| compound | symmetry | system | functional | remark | result |
|---|---|---|---|---|---|
| a single Ru adatom at a close-packed step of Nb(110) | - | - | r2SCAN+rVV10 | this method missed its lab check on barriers; the adatom is metastable, as it's lower once it enters or rearranges the surface; the program warned about an electronic state; the slab's magnetism may be an artefact | hopping barrier on the upper terrace 0.447 eV; barrier for descending the step by a hop, from its upper edge 1.563 eV; Ehrlich-Schwoebel barrier by a hop (descent saddle less terrace saddle) 1.104 eV; barrier for descending the step by exchange, from its upper edge 0.395 eV; Ehrlich-Schwoebel barrier by exchange (descent saddle less terrace saddle) -0.064 eV |
| a-Ga-Zn-O (cation ratio Ga:Zn = 1:2) | - | Zn atom (bonded to 4 O; 3.99 Å from the defect) at an O vacancy with one H 4.0 Å away (charge -1; as H on metal; the missing O was bonded to 1 Ga and 2 Zn; the metals nearest to the vacant site are Zn at 1.4 Å, Zn at 1.7 Å, Ga at 2.1 Å, Ga at 3.1 Å and Zn at 3.2 Å) | LAK on r2SCAN geometries | such values missed their lab check; a learned potential made the glass; metals trap two of the electrons, and in HSE06 such forms are almost never as stable as charge +1 | quadrupole coupling C_Q of ⁶⁷Zn 22.7 MHz |
| PdSi | Pnma | free-standing 0.69 nm thick (010) film, 4 atomic layers | r2SCAN meta-GGA | - | density of states at the Fermi level 0.288 states/(eV atom) |
| Ga dangling bond (backed by three N) after S addition, near the interface of Si₃N₄ on the polar faces of GaN | - | d = 0.6 Å into GaN, interface 1: Ga-polar GaN(0001)/Si₃N₄ | HSE06 hybrid DFT | one site in one model; the passivant also bonds to other atoms; its rebonding leaves an atom further out short of a bond; this method missed its lab check | isotropic N-14 hyperfine coupling of the atom with the most spin (charge state +2) 26.6 MHz |
| wet-etch step in which aqueous OH⁻ breaks the In-As bond of the InAs cluster model In(OH)₂(H₂O)-AsH₂ | - | hydrolytic alternative pathway (not the lowest found), 6 added explicit waters, etchant concentration 1 M | LC-ωPBE-D3(BJ)/SMD//B3LYP-D4 | this method missed its lab check; the vibrations don't confirm a saddle; the metal has fewer neighbors than in many solids, so may react far more easily than its film; the metal may hold too few waters; ωB97M-V's barriers on metals are below measured ones | Gibbs energy barrier at 25 °C (largest rise from the reactants or any minimum reached first) 111.1 kJ/mol |
| breaking of the Si–O bond by an aqueous H₂F₃⁻ ion in a Si(NH₂)₃-OSiH₃ cluster representing silicon oxynitride | - | with 3 extra explicit water molecules and 1 M etchant, via an associative route | ωB97M-V/SMD//B3LYP-D4 | this method missed its lab check | electronic energy of the reactant complex relative to the separated reactants -66.5 kJ/mol; electronic energy of the first transition state relative to the separated reactants (Si-F forms and H transfer) -48.1 kJ/mol; electronic energy of the first intermediate relative to the separated reactants (adduct) -124.3 kJ/mol; electronic energy of the second transition state relative to the separated reactants (2 H transfers) -92.3 kJ/mol; electronic energy of the second intermediate relative to the separated reactants (adduct) -145.0 kJ/mol; electronic energy of the third transition state relative to the separated reactants (Si-O forms and H transfer) -109.1 kJ/mol |
| wet-etch step in which aqueous OH⁻ breaks the In-P bond of the InP cluster model In(OH)₂(H₂O)-PH₂ | - | without additional explicit water molecules, etchant 1 mol L⁻¹, hydrolysis route | ωB97M-V/SMD//B3LYP-D4 | this method missed its lab check; the metal has fewer neighbors than in many solids, so may react far more easily than its film; the metal may hold too few waters; with so few waters the barrier may be far off; ωB97M-V's barriers on metals are below measured ones | Gibbs energy barrier at 25 °C (largest rise from the reactants or any minimum reached first) 104.9 kJ/mol; log10 of the Eyring rate per bond in s⁻¹ (25 °C, 1 mol/L of etchant) -5.6 |
| a-In-Ga-O (cation ratio In:Ga = 3:1) | - | O atom (bonded to 3 In; 3.89 Å from the defect) at an O vacancy (charge 0; the missing O was bonded to 3 In and 1 Ga; nearest metals In at 1.8 Å, In at 2.0 Å, Ga at 2.1 Å, In at 2.7 Å and Ga at 3.7 Å) | r2SCAN meta-GGA | not checked against measurements; a learned potential made the glass; it may ionize in a larger cell; with the core hole its sign may differ | initial-state O 1s binding-energy shift (relative to its element's mean in the defect-free film) -0.62 eV; initial-state O 1s binding-energy shift (relative to the same atom without the defect) -0.13 eV |
| amorphous Ga2O3 | - | Ga atom (bonded to 4 O; 3.20 Å from the defect) at interstitial H (charge +1; as a hydroxyl; nearest metals Ga at 2.5 Å, Ga at 2.5 Å, Ga at 2.8 Å, Ga at 2.9 Å and Ga at 3.2 Å) | r2SCAN meta-GGA | such values missed their lab check; a learned potential made the glass; includes a lasting rearrangement of the glass | quadrupole coupling C_Q of ⁷¹Ga -13.5 MHz; field-gradient asymmetry η 0.75 |
| CHCCHCHCC* on Rh(100) | - | - | r2SCAN+rVV10//rev-vdW-DF2 | the same calculation in rev-vdW-DF2 missed its lab check | formation energy (against CH4(g) and H2(g)) 5.84 eV |
| wurtzite ZnO | P63mc | Pt on Zn's site, charge -1, spin 1/2, about Cs symmetry, nucleus: Zn with 4 O at 1.95 to 2.02 Å, 3.73 Å from the atom with the most spin | PBEsol on HSE06 geometries | - | quadrupole coupling eQVzz/h of ⁶⁷Zn 9.28 MHz; net spin on the atom (in its Voronoi cell) 0.011 electrons |
| baddeleyite-type HfO₂ | - | Va_O-Lu_Hf complex, O site in a shell of 3 Hf, mean radius 2.08 Å, charge states 0 and -1 with net moments of 1 μB and 0 μB respectively | DD-r2SCAN | - | mass-weighted displacement ΔQ between the charge states (0/-1) 2.99 amu^½ Å; largest displacement of an atom between the charge states (0/-1) 0.13 Å |
| 4H-SiC | P63mc | interstitial Rh, 4H polytype, charge 0, spin 1/2, about C1 symmetry, nucleus: Si with 4 C at 1.85 to 2.01 Å and 1 Rh at 2.30 Å, 1.93 Å from the atom with the most spin | DD-PBE0 on HSE06 geometries | the isotropic part lacks core polarization | isotropic ²⁹Si hyperfine coupling a 14.0 MHz; axial ²⁹Si hyperfine coupling b (A∥ = a + 2b) 0.41 MHz |
| PtSi | Pnma | freestanding (010) thin film (t = 1.45 nm), 8-layer slab | PBEsol on rescaled r2SCAN geometries | this method missed its lab check on elements' work functions | work function 4.95 eV |
| TiN(100) with one Ti at 0.2 Å depth replaced by Sn | - | structural relaxation displaces tin from the site | BEEF-vdW on rescaled rev-vdW-DF2 geometries | the same calculation in rev-vdW-DF2 missed its lab check on pure metals | substitution energy (Sn taken from solid α-Sn, Ti returned to solid Ti) 3.16 eV; segregation energy (from the like site 4.2 Å deep, negative if this site is favored) -3.65 eV |
| (0001)-oriented β-Si₃N₄ covered by NH₂ and NH species at respective areal densities of 6.0 and 6.0 per nm² | - | etch step (*N)2SiF2 + HCl(g) + NH3(g) → (*N)SiClF2 + *NH + NH3(g) (HCl breaking the Si-N back bond, with NH3 as the proton's relay; once the site has reacted with 1 HF; the site also has a dative bond to *NH2), A_cell = 1.50 nm² | transition-state theory on HSE06-D3(BJ)//r2SCAN+rVV10 with a ωB97M-V cluster correction | r2SCAN+rVV10 missed its lab check on barriers; a higher saddle may lie on the way; other bonds change too; the saddle covers only a later part of the step | log10 of the rate constant of crossing the barrier in s⁻¹ (from the adsorbed state, 25 °C) -36.3; log10 of the rate constant of crossing the barrier in s⁻¹ (from the adsorbed state, 250 °C) -16.0; log10 of the rate constant of crossing the barrier in s⁻¹ (from the adsorbed state, 600 °C) -5.2 |